gaseous IrClBr3⁻, triplet, anion of: tribromochloroiridium by PBE0-D3(BJ)//ωB97X-D3(BJ) (remark: the singlet is spin-contaminated, so the true gap is probably about twice this) -> electronic energy of the singlet relative to the triplet 0.26 eV
InAl7N8 in Cm, Ti_i defect, chemically ordered alloy by r2SCAN with HSE06 band edges (remark: a lower state may be missing; an unsure finite-size correction) -> zero phonon line (hole capture at charge +2) 2.30 eV, relaxation energy (hole capture at charge +2) 0.82 eV, mean phonon energy (hole capture at charge +2) 80 meV, lower bound on the Huang Rhys factor (hole capture at charge +2) 10.3, classical barrier to nonradiative capture (hole capture at charge +2) 0.66 eV, emission width at 300 K (hole capture at charge +2) 0.63 eV